First-principles data

When Mg₃CdSe₄ (P-43m) is calculated with r2SCAN+U, scaled to measurement, the r2SCAN+U-derived photon energy of Mn(II) emission is 2.33 eV. When CdGa₂Cl₈ (Pc) is calculated with r2SCAN+U, scaled to measurement, the r2SCAN+U-derived photon energy of Mn(II) emission is 2.00 eV. When PbSb2O6-type calcium metaantimonate is calculated with r2SCAN+U, scaled to measurement, the r2SCAN+U-derived photon energy of Mn(II) emission is 2.45 eV. We ran r2SCAN+U, scaled to measurement on ZnGeF₆ (zinc hexafluorogermanate) (R-3) and found that its r2SCAN+U-derived photon energy of Mn(II) emission is 2.23 eV. We ran r2SCAN+U, scaled to measurement on CaSb₂F₈ (C2/m) and found that its r2SCAN+U-derived photon energy of Mn(II) emission is 2.13 eV. When MgCd₂Zn₂S₅ (I-4m2) is calculated with r2SCAN+U, scaled to measurement, the r2SCAN+U-derived photon energy of Mn(II) emission is 2.29 eV. We ran r2SCAN+U, scaled to measurement on Mg₂PN₃ (Cc) and found that its r2SCAN+U-derived photon energy of Mn(II) emission is 1.85 eV. We ran r2SCAN+U, scaled to measurement on Na6MgZr3Si2O8(PO4)4 (P1) and found that its r2SCAN+U-derived photon energy of Mn(II) emission is 2.00 eV. We ran r2SCAN+U, scaled to measurement on Mg2(PO4)Cl (Pna21) and found that its r2SCAN+U-derived photon energy of Mn(II) emission is 2.03 eV. We ran r2SCAN+U, scaled to measurement on CaGeF₆ (Fm-3m) and found that its r2SCAN+U-derived photon energy of Mn(II) emission is 2.53 eV. When AgZn₂GaS₄ (I-42m) is calculated with r2SCAN+U, scaled to measurement, the r2SCAN+U-derived photon energy of Mn(II) emission is 2.01 eV. We ran r2SCAN+U, scaled to measurement on Ca2Sn3O8 (C2/m) and found that its r2SCAN+U-derived photon energy of Mn(II) emission is 2.02 eV.